First-principles data

MgO (#225), Ga–N complex (GaMg–NO), charge -1, spin 1/2, about C4v symmetry, nucleus: Mg with 6 O at 1.97 to 2.12 Å, 4.46 Å from the atom with the most spin; PBEsol on HSE06 geometries (remark: this charge is never the stable one); ²⁵Mg nuclear quadrupole coupling constant -7.27 MHz; atomic spin population (Voronoi partitioning) 0.012 electrons
m-HfO2, Mg–Cu complex (Mg_{Hf}–Cu_{i}), charge 0, spin 1/2, about C1 symmetry, nucleus: Mg with 6 O at 2.01 to 2.33 Å and 1 Cu at 2.46 Å, part of the defect, 2.46 Å from the atom with the most spin; DD-PBE0 on HSE06 geometries; ²⁵Mg nuclear quadrupole coupling constant 4.86 MHz; atomic spin population (Voronoi partitioning) -0.003 electrons
monoclinic ZrO2 (#14), Mg–H complex (Mg_{Zr}–H_{i}), charge 0, spin 1/2, about C1 symmetry, nucleus: Mg with 6 O at 2.05 to 2.35 Å and 1 H at 2.12 Å, part of the defect, 2.56 Å from the atom with the most spin; DFT-HSE06 (remark: this charge is never the stable one); ²⁵Mg nuclear quadrupole coupling constant -4.91 MHz; asymmetry parameter of the electric-field-gradient (EFG) tensor 0.48; atomic spin population (Voronoi partitioning) 0.002 electrons; integrated s spin density inside the atomic PAW sphere -0.001 electrons
ZnGaInO4 (#10), Mg–W complex (MgZn–WIn), Ga and Zn ordered in rows, charge +2, spin 1/2, on the In site with 6 O at a mean 2.19 Å, about C1 symmetry, nucleus: Mg with 5 O at 1.95 to 2.18 Å, part of the defect, 3.6 Å from the atom with the most spin; DFT-HSE06 (remark: sensitive to the k-mesh); ²⁵Mg nuclear quadrupole coupling constant 5.90 MHz; asymmetry parameter of the electric-field-gradient (EFG) tensor 0.31; atomic spin population (Voronoi partitioning) 0.000 electrons